Calculated properties

[r²SCAN+rVV10] (001)-oriented monoclinic HfO2 with an aminated surface of 3.8 NH2 bridges and 3.8 OH bridges per nm², reaction HfCl4 → HfCl3* + Cl*, lateral cell area: 1.06 nm² (remark: the slab has a lower form): Hf–N separation at the saddle point for the bond that forms = 2.10 angstrom, Cl–Hf separation at the saddle point for the bond that forms = 2.59 angstrom, Hf–Cl separation at the saddle point for the bond that breaks = 3.52 angstrom, lower bound on the imaginary frequency of the transition state = 59 1/cm